tetragonal Al3CuSm in #129
functional: DFT-r2SCAN
mass per unit volume: 5.29 g cm⁻³
E_compound − E_competing phases: 36 meV per atom
D(EF): 0.25 per eV per atom

K2PbZnO4 in Pc
functional: DFT-r2SCAN
mass per unit volume: 5.06 g cm⁻³
E_compound − E_competing phases: 47 meV per atom
crystal binding energy relative to isolated atoms: 3.58 eV/atom